First-principles data

Within ωB97M-V/SMD//B3LYP-D4, the cleavage of the Si–Si bond in the Si cluster model SiH2(OH)-Si(OH)3 by aqueous OH⁻ (3 further explicit waters, etchant at 1 mol/L, associative path) (remark: this method missed its lab check) is found to have an E_el(product complex) − E_el(separated reactants) of -228.8 kJ/mol.
Si nitride Si-N scission by NH3 (Si(NH2)3-NHSiH3 cluster, aqueous phase) (3 further explicit waters, etchant at 1 mol/L, associative path) was studied in ωB97M-V/SMD//B3LYP-D4 (remark: this method missed its lab check), where its E_el(product complex) − E_el(separated reactants) equals -48.4 kJ/mol.
Within ωB97M-V/SMD//B3LYP-D4, the aqueous cleavage of the Si-Si bond of SiH(OH)-SiH2 in the ring SiH(OH)(SiH2)3 (a cluster model of amorphous silicon) by HF (3 further explicit waters, etchant at 1 mol/L, associative path) (remark: this method missed its lab check) is found to have an E_el(product complex) − E_el(separated reactants) of -186.5 kJ/mol.
Ta–O bond cleavage in TaO(OH)2-OTaO(OH)2 (a cluster model of Ta2O5) by aqueous NH2OH attacking through its O atom (3 further explicit waters, etchant at 1 mol/L, a path on which the metal first binds the new group) was studied in ωB97M-V/SMD//B3LYP-D4 (remark: this method missed its lab check; includes the metal's uptake of water; the metal may hold too few waters; forms with a further bridge, which can be much lower, were left out), where its E_el(product complex) − E_el(separated reactants) equals -108.4 kJ/mol.